Simulation summary

## B2 ScRu
DFT (r2SCAN) results
rigidity modulus: 59 GPa
Young's modulus E: 156 GPa
measured: Young's modulus 155 GPa (B2)

## RbTbMo$_2$O$_8$ in C2/c
hybrid DFT (HSE06) results
D$_{calc}$: 5.77 g/cm^3
decomposition energy (negative if stable): 27 meV atom⁻¹